Computed values

r2SCAN run on zinc-blende SiGe (F-43m), Sb on Si's site next to interstitial F, an ordered alloy, charge 0, Cs symmetry, local vibrational mode: the 2nd highest of 5 found about its light atoms, mostly of atoms other than the defect's F (remark: the defect has a further local mode, which wasn't calculated) finished: mode frequency (harmonic) = 425 cm^-1, harmonic vibrational frequency (64-site supercell, single k-point) = 427 cm^-1, harmonic frequency with one ²⁸Si atom 1.84 Å from the defect's F replaced by ³⁰Si = 420 cm^-1
PBEsol run on 4H-SiC(0001) surface with each topmost Si atom terminated by one OH group, band of the Si-O stretch of OH bonded to Si (the higher in wavenumber of 2 such; one mode per cell) at the reacting site before the step O-H* + Hf(NMe2)4 → O-Hf(NMe2)3* + HNMe2, 1.0 nm² surface cell (remark: an idealized termination) finished: harmonic normal-mode frequency = 885 cm^-1
HSE06 at r²SCAN's lattice run on o-HfO₂ (Pca2₁), native O interstitial complexed with Ti at the Hf position, charge 0, at a 3-fold site of O, C1 symmetry, local vibrational mode: the only one, mainly a stretch of O-O (remark: its lab check passed, but had no case like this; the structure may be metastable in r2SCAN) finished: mode frequency (harmonic) = 1050 cm^-1
PBEsol run on bare Ir(111), band of the skeletal bend at CH bonded to two C and Ir (mixed with the Ir-C stretch of CH bonded to two C and Ir; the 2nd highest in wavenumber of 4 such; one mode per cell) at the reacting site after the step RuCp2 → Ru(C5H5)* + C5H5*, 1.0 nm² cell (remark: such values missed their lab check in r2SCAN+rVV10; the product may have lower forms) finished: harmonic normal-mode frequency = 634 cm^-1
r²SCAN+rVV10 run on α-Al₂O₃(0001) (hydroxylated, bridging OH: 15.3 nm⁻²), gain peak (mostly the symmetric C-H stretch of CH3 bonded to Al) in the infrared difference spectrum (after less before, reacting groups only, field normal to the surface, 20 cm-1 line width) of the step O-SiMe3* + Al2Me6 → O-Al2Me5* + SiMe4 (earlier: SiMe3(NMe2) binds at O-H and loses NMe2 as HNMe2), 1.4 nm² surface cell (remark: such values missed their lab check in r2SCAN+rVV10; the product may have lower forms) finished: harmonic normal-mode frequency = 2990 cm^-1
RPBE at r²SCAN's lattice run on anatase TiO₂ (I4₁/amd), N at the O position complexed with Al at the Ti position, charge +4, C1 symmetry, local vibrational mode: the highest of 4 (remark: its lab check passed, but had no case like this; the structure may be metastable in r2SCAN) finished: mode frequency (harmonic) = 1283 cm^-1
PBEsol at r²SCAN's lattice run on baddeleyite (ZrO₂), N at the O position complexed with C at the O position, charge +3, at a 3-fold site of O, C1 symmetry, local vibrational mode: the only one, mainly a stretch of N-C (remark: its lab check passed, but had no case like this) finished: mode frequency (harmonic) = 2013 cm^-1
r²SCAN+rVV10 run on alpha-cristobalite SiO₂ (101) surface carrying 4.9 × 10¹⁴ single silanols/cm², band of the bend of OH bonded to Si (mixed with the Si-O stretch of OH bonded to Si; the 4th highest in wavenumber of 4 such; one mode per cell) at the reacting site after the step O-H* + Si(nPr)(OMe)3 → O-Si(nPr)(OMe)2* + MeOH, 1.6 nm² surface cell (remark: such values missed their lab check in r2SCAN+rVV10; the product may have lower forms) finished: harmonic normal-mode frequency = 891 cm^-1
r²SCAN+rVV10 run on NH₂/NH-terminated amorphous Si₃N₄ (4.3 NH₂/nm², 4.3 NH/nm²), band of the wag of NH2 bonded to Si (one mode per cell) at the reacting site before the step N-H* + SiMe3(NMe2) → N-SiMe3* + HNMe2, 1.2 nm² surface cell (remark: such values missed their lab check in r2SCAN+rVV10; one small patch, and a learned potential made the glass; less sure, as it couples to atoms that were held) finished: harmonic normal-mode frequency = 673 cm^-1
PBEsol run on amorphous InGaZnO4 with 6.9 OH per nm², band of the O-H stretch of OH bonded to Ga (one mode per cell) at the reacting site before the step O-H* + Si(OEt)4 → O-Si(OEt)3* + EtOH, 1.2 nm² cell (remark: such values missed their lab check in r2SCAN+rVV10; one small patch, and a learned potential made the glass) finished: harmonic normal-mode frequency = 3717 cm^-1
rev-vdW-DF2 run on clean Al(111), band of the skeletal bend at C bonded to Mo and O (mixed with the skeletal bend at Mo bonded to three Al and five C; the 4th highest in wavenumber of 4 such; one mode per cell) at the reacting site after the step Mo(CO)6 → Mo(CO)5* + CO*, 1.1 nm² surface cell (remark: such values missed their lab check in r2SCAN+rVV10; the product may have lower forms) finished: harmonic normal-mode frequency = 328 cm^-1
RPBE at r²SCAN's lattice run on CdTe, H in an interstitial position complexed with Cl at the Te position, charge 0, Cs symmetry, local vibrational mode: the 2nd highest of 4, a bend or wag of H across its bonds to Cd and Cd finished: harmonic vibrational frequency (64-site supercell, single k-point) = 569 cm^-1
rev-vdW-DF2 run on bare Cu(111), band of the antisymmetric Cu-O stretch of O bonded to three Cu (2 modes per cell) at the reacting site after the step RuO4 → RuO3* + O*, 0.9 nm² cell (remark: such values missed their lab check in r2SCAN+rVV10; the product may have lower forms) finished: intensity-weighted harmonic frequency ΣI_iω_i/ΣI_i = 414 cm^-1
RPBE at r²SCAN's lattice run on GaAs, Se at the As position complexed with C at the As position, charge 0, Cs symmetry, local vibrational mode: the highest of 3, mainly a stretch of Ga-C finished: harmonic vibrational frequency (64-site supercell, single k-point) = 575 cm^-1
RPBE run on diamond-cubic Ge (Fd-3m), interstitial F next to interstitial O, at the measured lattice, charge -1, Cs symmetry, local vibrational mode: the highest of 2, an asymmetric Ge-O-Ge stretch (remark: the cell may be too small) finished: harmonic vibrational frequency (64-site supercell, single k-point) = 758 cm^-1
r2SCAN run on β-Ga2O3 (C2/m), Zr on Ga's site next to interstitial H, charge 0, at a 6-fold site of Ga, Cs symmetry, local vibrational mode: the highest of 3 finished: mode frequency (harmonic) = 1514 cm^-1, harmonic vibrational frequency (80-site supercell, single k-point) = 1528 cm^-1, wavenumber ν̃ in the harmonic approximation for ²H on the defect's H site = 1101 cm^-1